Simulation summary

According to HSE06 on r2SCAN geometries, an O atom (bonded to 1 In and 3 Zn at 1.94 to 2.12 Å) in amorphous In-Zn oxide (In:Zn = 1:5) (defect-free, quenched sample 2) (remark: such values missed their lab check; a learned potential made the glass) has a nuclear quadrupole coupling constant C_Q of ¹⁷O of 2.02 MHz.
According to HSE06 on r2SCAN geometries, an O atom (bonded to 2 In and 2 Zn; 3.53 Å from the defect) at an O vacancy holding one H (charge +1; as H on metal; the missing O was bonded to 2 In and 2 Zn; nearest metals Zn at 1.8 Å, In at 2.1 Å, In at 2.3 Å, Zn at 2.5 Å and In at 3.1 Å) in amorphous In-Ga-Zn oxide (In:Ga:Zn = 1:1:2) (remark: such values missed their lab check; a learned potential made the glass) has a nuclear quadrupole coupling constant C_Q of ¹⁷O of -3.71 MHz.
According to LAK on r2SCAN geometries, an O atom (bonded to 2 In and 1 Ga; 1.78 Å from the defect) at interstitial H (charge -1; as a hydroxyl; nearest metals In at 2.6 Å, In at 2.8 Å, In at 2.9 Å, Ga at 3.0 Å and In at 3.1 Å) in amorphous InGaZnO_x (In/Ga/Zn molar ratio 2/2/1) (remark: such values missed their lab check; a learned potential made the glass; the structure isn't a minimum in HSE06; metals trap two of the electrons, and in HSE06 such forms are almost never as stable as charge +1; includes a lasting rearrangement of the glass) has a nuclear quadrupole coupling constant C_Q of ¹⁷O of -3.73 MHz.
At the HSE06 on r2SCAN geometries level, an O atom (bonded to 1 In, 1 Ga and 2 Zn; 3.31 Å from the defect) at interstitial H (charge -1; as H on metal; nearest metals Ga at 1.7 Å, In at 2.0 Å, In at 2.4 Å, In at 3.2 Å and Ga at 3.4 Å) in amorphous InGaZnO4 of low density (4.75 g/cm³) (remark: such values missed their lab check; a learned potential made the glass; usually not the lowest form at this charge) shows a nuclear quadrupole coupling constant C_Q of ¹⁷O of -2.40 MHz.
According to r2SCAN with semicore states, an O atom (bonded to 2 In and 1 Ga at 1.87 to 2.17 Å) in amorphous InGaZnO_x (In/Ga/Zn molar ratio 1/1/4) (pristine, quenched model 1) (remark: such values missed their lab check; a learned potential made the glass) has a nuclear quadrupole coupling constant C_Q of ¹⁷O of 3.84 MHz.
At the LAK on r2SCAN geometries level, an O atom (bonded to 3 In and 1 Zn; 3.96 Å from the defect) at interstitial H (charge +1; as a hydroxyl; nearest metals Zn at 2.3 Å, Zn at 2.3 Å, In at 2.6 Å, Ga at 2.8 Å and In at 3.0 Å) in amorphous InGaZnO_x (In/Ga/Zn molar ratio 2/1/1) (remark: such values missed their lab check; a learned potential made the glass) shows a nuclear quadrupole coupling constant C_Q of ¹⁷O of -2.74 MHz.
According to r²SCAN, an O atom (bonded to 1 Ga and 2 Zn; 2.43 Å from the defect) at an O vacancy holding one H (charge -1; as H on metal; the missing O was bonded to 1 In, 2 Ga and 1 Zn; nearest metals Ga at 1.6 Å, In at 1.8 Å, Ga at 2.1 Å, Zn at 2.6 Å and Zn at 3.6 Å) in amorphous InGaZnO_x (In/Ga/Zn molar ratio 1/2/1) (remark: such values missed their lab check; a learned potential made the glass; metals trap two of the electrons, and in HSE06 such forms are almost never as stable as charge +1) has a nuclear quadrupole coupling constant C_Q of ¹⁷O of 4.32 MHz and an asymmetry parameter η of the electric field gradient tensor of 0.03.
According to LAK on r2SCAN geometries, an O atom (bonded to 3 In and 1 Ga at 1.91 to 2.21 Å) in amorphous InGaZnO_x (In/Ga/Zn molar ratio 4/1/1) (pristine, quenched model 1) (remark: such values missed their lab check; a learned potential made the glass) has a nuclear quadrupole coupling constant C_Q of ¹⁷O of 1.59 MHz.
According to HSE06 on r2SCAN geometries, an O atom (bonded to 1 In and 3 Zn; 3.60 Å from the defect) at an O vacancy holding one H (charge -1; as H on metal; the missing O was bonded to 2 In and 1 Ga; nearest metals In at 2.0 Å, In at 2.3 Å, Ga at 2.4 Å, Ga at 3.0 Å and Zn at 3.5 Å) in amorphous InGaZnO_x (In/Ga/Zn molar ratio 3/1/2) (remark: such values missed their lab check; a learned potential made the glass; metals trap two of the electrons, and in HSE06 such forms are almost never as stable as charge +1) has a nuclear quadrupole coupling constant C_Q of ¹⁷O of 3.11 MHz.
At the r²SCAN level, an O atom (bonded to 1 Ga and 3 Zn; to 1 Ga and 2 Zn without the defect; 3.93 Å from the defect) at an O vacancy (charge +2; the missing O was bonded to 4 Zn; nearest metals Zn at 1.9 Å, Zn at 2.4 Å, Zn at 2.7 Å, Zn at 2.8 Å and Ga at 3.1 Å) in amorphous Ga-Zn-O with Ga:Zn = 1:5 (remark: such values missed their lab check; a learned potential made the glass; includes a lasting rearrangement of the glass; the sign means little, as η is near 1) shows a nuclear quadrupole coupling constant C_Q of ¹⁷O of -2.90 MHz and an asymmetry parameter η of the electric field gradient tensor of 0.95.
According to r2SCAN with semicore states, an O atom (bonded to 1 In and 3 Zn at 1.95 to 2.24 Å) in amorphous In-Zn-O with In:Zn = 1:1 (pristine, quenched model 2) (remark: such values missed their lab check; a learned potential made the glass) has a nuclear quadrupole coupling constant C_Q of ¹⁷O of 2.73 MHz.
At the HSE06 on r2SCAN geometries level, an O atom (bonded to 4 Zn at 1.94 to 1.98 Å) in amorphous In-Zn-O with In:Zn = 1:3 (pristine, quenched model 1) (remark: such values missed their lab check; a learned potential made the glass) shows a nuclear quadrupole coupling constant C_Q of ¹⁷O of 3.08 MHz.
At the r²SCAN level, an O atom (bonded to 3 Ga at 1.90 to 1.95 Å) in amorphous Ga-Zn-O with Ga:Zn = 1:1 (pristine, quenched model 2) (remark: such values missed their lab check; a learned potential made the glass) shows a nuclear quadrupole coupling constant C_Q of ¹⁷O of 6.07 MHz and an asymmetry parameter η of the electric field gradient tensor of 0.38.
At the r²SCAN level, an O atom (bonded to 1 Ga and 3 Zn at 1.86 to 2.47 Å) in amorphous InGaZnO_x (In/Ga/Zn molar ratio 1/3/6) (pristine, quenched model 4) (remark: such values missed their lab check; a learned potential made the glass) shows a nuclear quadrupole coupling constant C_Q of ¹⁷O of 2.88 MHz and an asymmetry parameter η of the electric field gradient tensor of 0.85.
According to HSE06 on r2SCAN geometries, an O atom (bonded to 3 In and 1 Zn at 2.05 to 2.44 Å) in amorphous InGaZnO_x (In/Ga/Zn molar ratio 5/1/6) (pristine, quenched model 2) (remark: such values missed their lab check; a learned potential made the glass) has a nuclear quadrupole coupling constant C_Q of ¹⁷O of -3.01 MHz.
According to LAK on r2SCAN geometries, an O atom (bonded to 2 In and 1 Zn at 1.94 to 2.16 Å) in amorphous In-Ga-Zn oxide (In:Ga:Zn = 4:2:3) (defect-free, quenched sample 1) (remark: such values missed their lab check; a learned potential made the glass; the sign means little, as η is near 1) has a nuclear quadrupole coupling constant C_Q of ¹⁷O of 2.78 MHz.
At the r²SCAN level, an O atom (bonded to 3 In; 3.77 Å from the defect) at interstitial H (charge -1; as a hydroxyl; nearest metals In at 2.6 Å, In at 2.8 Å, In at 2.8 Å, In at 2.9 Å and Ga at 3.0 Å) in amorphous In-Ga oxide (In:Ga = 3:1) (remark: such values missed their lab check; a learned potential made the glass; the structure isn't a minimum in HSE06; it may ionize in a larger cell; metals trap two of the electrons, and in HSE06 such forms are almost never as stable as charge +1; includes a lasting rearrangement of the glass) shows a nuclear quadrupole coupling constant C_Q of ¹⁷O of 5.03 MHz and an asymmetry parameter η of the electric field gradient tensor of 0.17.
At the LAK on r2SCAN geometries level, an O atom (bonded to 1 Ga and 3 Zn at 1.83 to 2.07 Å) in amorphous Ga-Zn oxide (Ga:Zn = 1:2) (defect-free, quenched sample 1) (remark: such values missed their lab check; a learned potential made the glass) shows a nuclear quadrupole coupling constant C_Q of ¹⁷O of 1.37 MHz.
At the LAK on r2SCAN geometries level, an O atom (bonded to 1 In and 2 Ga; 2.90 Å from the defect) at an O vacancy (charge +2; the missing O was bonded to 2 In and 1 Ga; nearest metals In at 2.1 Å, Ga at 2.5 Å, In at 2.6 Å, In at 3.2 Å and In at 3.3 Å) in amorphous In-Ga oxide (In:Ga = 1:1) (remark: such values missed their lab check; a learned potential made the glass; includes a lasting rearrangement of the glass) shows a nuclear quadrupole coupling constant C_Q of ¹⁷O of 5.07 MHz.
At the HSE06 on r2SCAN geometries level, an O atom (bonded to 4 In; 2.81 Å from the defect) at an O vacancy holding one H (charge -1; as H on metal; the missing O was bonded to 3 In; nearest metals In at 2.1 Å, In at 2.2 Å, In at 2.4 Å, Ga at 2.9 Å and In at 3.5 Å) in amorphous InGaZnO_x (In/Ga/Zn molar ratio 10/1/1) (remark: such values missed their lab check; a learned potential made the glass; it may ionize in a larger cell; metals trap two of the electrons, and in HSE06 such forms are almost never as stable as charge +1; includes a lasting rearrangement of the glass) shows a nuclear quadrupole coupling constant C_Q of ¹⁷O of -2.21 MHz.